First-principles data

At the r2SCAN level, O on the S site complexed with Ti on the Mo site in 2H-molybdenum(IV) sulfide (2H polytype, lattice fixed to experiment, defect charge -2, point group Cs) shows a length of the defect's O-Ti bond of 2.018 angstrom and a total spin magnetic moment of 0 μ_B.